DFT results

| formula | symmetry | functional | volume [Å³ per atom] |
|---|---|---|---|
| Ag3SF | P1 | r2SCAN+rVV10 | 16.5 |
| Sn3WTeSe4 | Pc | HSE06+D3 | 24.4 |
| LiMg14Ni4TcO20 | P2_1/m | r2SCAN+U | 9.3 |
| MgSiTe3 | R-3 | r2SCAN+rVV10 | 28.8 |
| CaY3MgInSe8 | Pmc2_1 | r2SCAN+rVV10 | 28.5 |
| CsBa11Th4Au24Zn8 | Cmmm | DFT (r2SCAN) | 27.1 |
| Ti3Pt2C2 | R-3m | revTPSS | 12.4 |
| Ba4AsTe2Br | Cmmm | r2SCAN+rVV10 | 41.1 |
| Nd3Cu3Sb4 | I-43d | DFT (r2SCAN) | 23.2 |
| GeRuIrTe3 | Pca21 | DFT (r2SCAN) | 21.5 |
| K7LaRhTa7O24 | R3m | DFT (r2SCAN) | 12.7 |
| Hf2TaO2N3 | Cmcm | DFT (r2SCAN) | 13.5 |